Calculated properties

We ran r²SCAN on LaHfAs2 (R-3m) and found that its basal-plane ρλ is 16.95 10⁻¹⁶ Ω m² and its c-axis resistivity scaling figure of merit (ρ0λ) is 18.18 10⁻¹⁶ Ω m².